Task: estimate the PBEsol on HSE06 geometries result for a complex of Al-site Zn and Al-site Zr in aluminum nitride (charge +1, spin 1/2, about Cs symmetry, nucleus: Al with 4 N at 1.87 to 1.90 Å, 1.9 Å from the atom with the most spin).
Answer: ²⁷Al C$_Q$ 4.04 MHz and net spin within the atom's Voronoi cell 0.001 electrons